Simulation summary

Calculations on CuTiH (space group P4/nmm) with r2SCAN meta-GGA yield a maximum local moment m_max of 0.32 Bohr magnetons, a magnetisation μ0M of 0.00 T, a magnitude of the spin polarisation P at the Fermi energy of 0.0 % and an energy advantage of parallel spin alignment over the best alternative arrangement of -7 meV per magnetic atom.